Calculated properties

Crystal, Symmetry, Functional, Mean distance from the Pt site to its 8 nearest neighbours [Å]
monoclinic PtCoNi2Si8, #8, DFT (PBE), 2.486